Calculated properties

According to r2SCAN meta-GGA, IrPtAl2 (P4/mmm) has a bulk resistivity times mean free path along the axis where the product is largest of 33.7 ×10⁻¹⁶ Ω m².
At the r2SCAN meta-GGA level, Ba3Zn10In (Immm) shows a bulk resistivity times mean free path along the axis where the product is largest of 32.8 ×10⁻¹⁶ Ω m².
At the r2SCAN meta-GGA level, RhPd9Pt2 (P4/mmm) shows a bulk resistivity times mean free path along the axis where the product is largest of 7.47 ×10⁻¹⁶ Ω m² and a spin polarization of the current of 14 %.
At the r2SCAN meta-GGA level, Eu3Pd2P4 (C2/m) shows a bulk resistivity times mean free path along the axis where the product is largest of 64.7 ×10⁻¹⁶ Ω m² and a spin polarization of the current of -46 %.
At the r2SCAN meta-GGA level, Ni3S8 (R-3) shows a bulk resistivity times mean free path along the axis where the product is largest of 28.1 ×10⁻¹⁶ Ω m² and a spin polarization of the current of 52 %.
According to r2SCAN meta-GGA, Sr2AuIn (P4/mmm) has a bulk resistivity times mean free path along the axis where the product is largest of 19.3 ×10⁻¹⁶ Ω m².
At the r2SCAN meta-GGA level, Os (P63/mmc) shows a bulk resistivity times mean free path along the axis where the product is largest of 6.49 ×10⁻¹⁶ Ω m².
According to r2SCAN meta-GGA, Ba2AgAu6Sn (C2/m) has a bulk resistivity times mean free path along the axis where the product is largest of 58.6 ×10⁻¹⁶ Ω m².
At the r2SCAN meta-GGA level, Sr2MgIn4Ga3 (P-4m2) shows a bulk resistivity times mean free path along the axis where the product is largest of 67.8 ×10⁻¹⁶ Ω m².
At the r2SCAN meta-GGA level, Sc3VRu4 (P4/mmm) shows a bulk resistivity times mean free path along the axis where the product is largest of 22.3 ×10⁻¹⁶ Ω m².
According to r2SCAN meta-GGA, La3RuIn (P21/m) has a bulk resistivity times mean free path along the axis where the product is largest of 35.4 ×10⁻¹⁶ Ω m².
According to r2SCAN meta-GGA, Mn3CoP2 (Pmc21) has a bulk resistivity times mean free path along the axis where the product is largest of 510 ×10⁻¹⁶ Ω m².
At the r2SCAN meta-GGA level, BaRu2Al9 (P6/mmm) shows a bulk resistivity times mean free path along the axis where the product is largest of 26.7 ×10⁻¹⁶ Ω m².
According to r2SCAN meta-GGA, ScMgZn2 (P63/mmc) has a bulk resistivity times mean free path along the axis where the product is largest of 28.1 ×10⁻¹⁶ Ω m².
At the r2SCAN meta-GGA level, Sc3NiCu2Al3 (P-62m) shows a bulk resistivity times mean free path along the axis where the product is largest of 25.8 ×10⁻¹⁶ Ω m².
According to r²SCAN+rVV10, La6SnS5 (C2/m) has a bulk resistivity times mean free path along the axis where the product is largest of 25.6 ×10⁻¹⁶ Ω m².
According to r2SCAN meta-GGA, Sr2Pd3In6 (P-62m) has a bulk resistivity times mean free path along the axis where the product is largest of 20.0 ×10⁻¹⁶ Ω m².
At the r2SCAN meta-GGA level, Eu2ZnAl7 (P4mm) shows a bulk resistivity times mean free path along the axis where the product is largest of 61.2 ×10⁻¹⁶ Ω m² and a spin polarization of the current of -17 %.
At the r2SCAN meta-GGA level, LaNi8P5 (Pmmn) shows a bulk resistivity times mean free path along the axis where the product is largest of 28.0 ×10⁻¹⁶ Ω m².
At the r2SCAN meta-GGA level, Pd3Te2Se2 (C2/m) shows a bulk resistivity times mean free path along the axis where the product is largest of 31.6 ×10⁻¹⁶ Ω m².
According to r2SCAN meta-GGA, La2IrPd3Ga4 (P-4m2) has a bulk resistivity times mean free path along the axis where the product is largest of 32.5 ×10⁻¹⁶ Ω m².
According to r2SCAN meta-GGA, CaSc3Pt8 (R3m) has a bulk resistivity times mean free path along the axis where the product is largest of 18.2 ×10⁻¹⁶ Ω m².
According to r2SCAN meta-GGA, ZnIn5 (C2/m) has a bulk resistivity times mean free path along the axis where the product is largest of 8.81 ×10⁻¹⁶ Ω m².
At the r2SCAN meta-GGA level, Y2NiRuGa4 (Amm2) shows a bulk resistivity times mean free path along the axis where the product is largest of 27.3 ×10⁻¹⁶ Ω m².
At the r2SCAN meta-GGA level, CeAuPb (P63/mmc) shows a bulk resistivity times mean free path along the axis where the product is largest of 85.6 ×10⁻¹⁶ Ω m².
According to r²SCAN+rVV10, PdRh2Te6 (C2/m) has a bulk resistivity times mean free path along the axis where the product is largest of 37.0 ×10⁻¹⁶ Ω m².
According to r2SCAN meta-GGA, Y4Fe2InGe4 (C2/m) has a bulk resistivity times mean free path along the axis where the product is largest of 43.7 ×10⁻¹⁶ Ω m² and a spin polarization of the current of -4 %.
According to r²SCAN+rVV10, Sr2Rh3CuBi4 (P-4m2) has a bulk resistivity times mean free path along the axis where the product is largest of 29.2 ×10⁻¹⁶ Ω m².
At the r2SCAN meta-GGA level, La2Pd3Zn4In (P-4m2) shows a bulk resistivity times mean free path along the axis where the product is largest of 26.9 ×10⁻¹⁶ Ω m².
According to r2SCAN meta-GGA, Pd4AlSn (Pnma) has a bulk resistivity times mean free path along the axis where the product is largest of 18.3 ×10⁻¹⁶ Ω m².
According to r2SCAN meta-GGA, WMoB2 (I-4m2) has a bulk resistivity times mean free path along the axis where the product is largest of 14.6 ×10⁻¹⁶ Ω m².
According to r2SCAN meta-GGA, LaPt5Sn2 (Immm) has a bulk resistivity times mean free path along the axis where the product is largest of 18.8 ×10⁻¹⁶ Ω m².